Computed values

According to r²SCAN+rVV10, the reaction Si-CH3 + HBr → Si-Br + CH4 of one molecule with one Si-CH3 bond in hydrogenated amorphous silicon carbonitride (a-SiCN:H, 39 at.% H, Si36N22C28H54 cell) (attack at the Si of one SiN2C2 unit, 1.87 Å bond picked for low final-state energy, leaving C attached to 3 H and 1 Si at 110°, 111° and 113° to this bond) (remark: this method missed its lab check on reaction energies; the glass is a bond-switching model) has a free energy of reaction (each gas at 1 bar, with the by-product removed to the gas, 25 °C) of -1.25 eV, a free energy of reaction (each gas at 1 bar, with the by-product removed to the gas, 400 °C) of -1.21 eV and a free energy of reaction (each gas at 1 bar, with the by-product removed to the gas, 900 °C) of -1.12 eV.

According to transition-state theory on rev-vdW-DF2//r²SCAN+rVV10, the reaction [C6H3N3]H* + RuO4 → [C6H3N3]ORuO2(OH)* at a full inhibitor layer of benzotriazole (bound by benzotriazole → C6H4N3* + ½ H2; 4.7 per nm²) on clean Cu(111) surface (1.48 nm² surface unit cell, gas-phase pressure of 10 Pa) (remark: not checked against measurements; from a constrained structure, not a true saddle; with estimated vibrations) has a log10 of the reverse rate constant in s⁻¹ (250 °C) of -2.8 and a log10 of the reaction probability per collision (250 °C) of -5.4.

According to harmonic transition-state theory on RPBE//rev-vdW-DF2, the surface reaction cyclo[CH(SiI)CHCHCHCH](ads) → cyclo[CH(Si)CHCHCHCH](ads) + I(ads) on CoSi(100) with mixed Co/Si termination has a log10 of the forward rate constant in s⁻¹ (200 °C) of 8.0, a log10 of the forward rate constant in s⁻¹ (300 °C) of 9.0, a log10 of the forward rate constant in s⁻¹ (400 °C) of 9.7 and a log10 of the backward rate constant in s⁻¹ (300 °C, per site at unit coverages) of 10.6.

According to PBEsol on HSE06 geometries, a silicon vacancy (V_Si) in zinc-blende SiGe (ordered alloy, q = -2, S = 1, ~C_3v) (remark: the ground state is unsure) has a net spin on all the Ge atoms of 1.17 electrons and a net spin on all the Si atoms of 0.83 electrons.

According to ωB97M-V/C-PCM//B3LYP-D4 with no outer waters and a literature proton hydration energy, the ionic dissociation of C3H4N2 in liquid H2O yielding C3H3N2⁻ + H⁺ (ligand, in any protonation state: pyrazole) (remark: the same calculation in ωB97M-V/SMD missed its lab check) has a pKa at 25 °C of 18.6.

According to ωB97M-V//r²SCAN+rVV10 with a CCSD(T) cluster correction, the etch step (*O)2SiF(OH) + HF(g) + H2O(g) → (*O)SiF2(OH) + *OH + H2O(g) (HF breaking the Si-O back bond, with H2O as the proton's relay) on α-quartz SiO2(0001) with 9.7 geminal OH groups per nm² (lateral cell area of 1.44 nm²) (remark: not checked against measurements; a better way to the gas may need less) has a desorption energy of the gaseous product of 0.53 eV.

According to harmonic transition-state theory on optB88-vdW//rev-vdW-DF2, the surface reaction cyclo[C(CH2)CHCHCHCH](ads) → cyclo[C(CH2)CCHCHCH](ads) + H(ads) on Pt(111) (remark: the same calculation in rev-vdW-DF2 missed its lab check on barriers) has a log10 of the forward rate constant in s⁻¹ (200 °C) of -2.5, a log10 of the forward rate constant in s⁻¹ (300 °C) of 0.2, a log10 of the forward rate constant in s⁻¹ (400 °C) of 2.1, a log10 of the backward rate constant in s⁻¹ (300 °C, per site at unit coverages) of 7.3 and a log10 of the reaction probability per collision from the gas (300 °C) of 0.0.

At the ωB97M-V//ωB97X-D3(BJ) level, the gas-phase dissociation InEt(hmds) → In(hmds) + C2H5 (hmds: bis(trimethylsilyl)amido) (remark: not checked against measurements) shows a bond dissociation energy at 0 K of 0.56 eV.

At the r²SCAN+rVV10 level, rock salt AlN with Sr on 4.17% of the cation sites and Sn on 4.17% of the cation sites (stress-free, one quasi-random Al44Sr2Sn2N48 cell) (remark: the same calculation in HSE06 missed its lab check) shows a theoretical band gap (counting any defect levels) of 3.7 eV.

According to rev-vdW-DF2//r²SCAN+rVV10, the etch step (*Ge)(*Si)(*SiH)SiF + HF(g) + H2O(g) → (*Si)(*SiH)SiF2 + *GeH + H2O(g) (HF breaking the Si-Ge back bond, with H2O as the proton's relay; Ge in place of one of the site's Si neighbours) on Si(100)-(2×1), with one H on each dimer atom (1.18 nm² cell) (remark: r2SCAN+rVV10 missed its lab check on barriers; a higher saddle may lie on the way; the saddle covers only a later part of the step) has an activation barrier (from the adsorbed state) of 1.06 eV and a transition-state energy (relative to the separated reactants) of 0.27 eV.

At the rev-vdW-DF2 level, Nb(CH3)2Cl2 adsorbed on the (10-12) facet of NbSi2 with Si as the terminating layer (remark: the surface itself rearranges; some starts fell apart, so it may be short-lived) shows a net Bader charge on the adsorbate of -0.99 e, a work function change on adsorption (one adsorbate per 1.53 nm²) of -0.17 eV and a highest harmonic wavenumber of the adsorbate of 3033 cm-1.

At the DFT-PBEsol level, a germanium-on-aluminum substitution (Ge_Al) in AlN (aluminum nitride) (in the q = +1 charge state) shows an on-site force constant of Ge (softest direction) of 26.3 eV/Å², an on-site force constant of Ge (intermediate direction) of 28.3 eV/Å² and an on-site force constant of Ge (stiffest direction) of 28.3 eV/Å².

At the ωB97X-D3(BJ) level, gaseous SOBr⁺ (singlet, cation of: bromooxosulfur) shows a zero-point energy of 0.139 eV.

At the r²SCAN + spin-orbit coupling + Boltzmann transport level, W (Im-3m) shows an electron mean free path at 295 K, as ρλ over the phonon-limited resistivity of 19.1 nm and a current-weighted electron mean free path at 295 K of 21.2 nm.

At the ωB97M-V/SMD//B3LYP-D4 with 12 explicit outer waters level, the [VOCl2(OH)(H2O)]⁻ anion in water (trigonal bipyramidal, doublet) shows a total intrinsic atomic orbital charge on the outer waters of -0.08 e.

According to r²SCAN ΔSCF, an O atom (neighbours Ga at 1.83 Å (which has 4 O), Ga at 1.89 Å (5 O), Ga at 1.95 Å (5 O)) in low-density a-InGaZnO4 (ρ = 5.24 g/cm³) (quenched sample no. 1, free of defects) (remark: not checked against measurements; a learned potential made the glass) has a core-level O 1s binding-energy shift (relative to its element's mean in the defect-free film) of 0.22 eV.

According to optB88-vdW//rev-vdW-DF2, the reaction CCHCHCHCO* → CCHCHCHC* + O* on Ni(111) (remark: not checked against measurements) has a reaction energy (each species adsorbed separately) of -0.76 eV.

According to DFT-HSE06, the vacancy-vacancy pair (V_N–V_Si) in β-silicon nitride (charge +1, spin 1, on the N site with 3 Si at a mean 1.73 Å, about C1 symmetry, nucleus: Si with 4 N at 1.70 to 1.75 Å, 1.7 Å from the atom with the most spin) (remark: the isotropic part lacks core polarization) has an isotropic ²⁹Si hyperfine coupling a of 13.9 MHz and an axial ²⁹Si hyperfine coupling b (A∥ = a + 2b) of -0.93 MHz.

According to RPBE ΔSCF on r²SCAN+rVV10 geometries, a C atom (in CO; bonded to O, and to 3 Rh of the surface; one of 2 alike) of reacted W(CO)6 (split into C4O4W (on Rh) and 2 × CO (on Rh)) on clean Rh(111) surface (surface concentration Γ = 1.01 nm⁻²) (remark: its lab check passed, but had no case like this; other products may be lower) has a core-level C 1s binding energy (from the Fermi level, calibrated to one measured line) of 285.19 eV.

According to HSE06 on r²SCAN+rVV10 geometries, polar orthorhombic (Pca21) Hf0.5Zr0.5O2 with Ti on 12.5% of the cation sites (stress-free, one quasi-random Hf14Zr14Ti4O64 cell, uniform polarization reversal with oxygen crossing the cation planes, through Pbcm) has a theoretical band gap (at the transition state) of 4.7 eV.

At the CCSD(T)//PBE0-D3(BJ) level, the gas-phase reaction CrO2(OiPr)2 → CrO2(OH)(OiPr) + propene (remark: not checked against measurements) shows an activation enthalpy at 298 K (one step) of 220.8 kJ/mol.

According to PW6B95-D3(BJ)//ωB97X-D3(BJ), the WOF4···N2H4 reactant complex on the gas-phase addition pathway to W(NH2NH)(OH)F4 (total electron spin 0) (remark: not checked against measurements) has an enthalpy at 298 K relative to the separated reactants of -76.3 kJ/mol.

At the r²SCAN with a full core hole level, an O atom (neighbours Zn at 1.95 Å (which has 4 O), Zn at 1.97 Å (3 O), Zn at 2.00 Å (4 O), In at 2.30 Å (5 O); 1.88 Å from the defect) at an O vacancy (charge +2; the missing O was bonded to 1 In and 3 Zn; nearest metals In at 2.0 Å, Zn at 2.4 Å, Zn at 2.4 Å, Zn at 2.5 Å and Zn at 3.1 Å) in amorphous In-Ga-Zn oxide (In:Ga:Zn = 1:1:4) (remark: such values missed their lab check; a learned potential made the glass) shows a shift of the onset of the O K-edge absorption (relative to the same atom without the defect) of -0.27 eV and a shift of the centroid of the O K-edge absorption (relative to the same atom without the defect) of 0.00 eV.

According to transition-state theory on optB88-vdW//r²SCAN+rVV10 (no better than guessing on published processes), the initial uptake of MoOF4 after the inhibitor aniline (100 Pa; a layer with a one-molecule gap in each cell wherever it stays) on bare Mo(110) versus amorphous Si3N4 with 4.3 NH2 and 4.3 NH per nm² (precursor at 10 Pa) (remark: r2SCAN+rVV10 missed its lab check on sticking probabilities; first steps on ideal surfaces, not a film's selectivity; one patch of a glass that a learned potential made; the slab has a lower form; this approach missed its lab check on selectivity; uptake on Mo(110) may be too high) has a log10 of the uptake rate on Mo(110) over that on Si3N4 (250 °C) of 0.0, a log10 of the uptake rate on Mo(110) over that on Si3N4 (400 °C) of 0.0 and a log10 of the uptake rate on Mo(110) over that on Si3N4 (550 °C) of 0.0.